Formula, System, Theory, Shortest bond length from Ta to the ligand's carboxyl O [Å], Longest bond length from Ta to the ligand's carboxyl O [Å], Bond length from Ta to the ligand's ring N [Å], Shortest bond length from Ta to hydroxide [Å], Longest bond length from Ta to hydroxide [Å], Bond length from Ta to water [Å]
uncharged aqueous species [Ta(C7H3NO4)(OH)3(H2O)], "pentagonal bipyramidal, singlet, ligand bound by 2 carboxyl O and 1 ring N; ligand, in any protonation state: dipicolinate", B3LYP-D4/C-PCM with no outer waters, 2.096, 2.173, 2.265, 1.935, 1.959, 2.229